Simulation summary

| Crystal | Space group | Case | Functional | Remark | Result |
|---|---|---|---|---|---|
| Al2Ga2S5Se | C2 | - | PBEsol | without LO-TO splitting | highest zone-center phonon 395 cm⁻¹ |
| Y4AsBiSb2 | Cmmm | -2.4% biaxial strain in the (001) plane | MACE-MPA-0 (machine-learned potential) | - | energy relative to the unstrained cell 12.57 meV/atom; mean in-plane stress, positive in tension -2.995 GPa |